{"formula": "LiAlTe2", "sg": "I-42d", "xc": "PBEsol", "calculated minimum direct band gap [eV]": 2.240}
{"formula": "cubic BH3 (borane)", "sg": "#221", "xc": "PBEsol", "DOS near E_F (about ±0.4 eV) [states/eV per atom]": 0.083}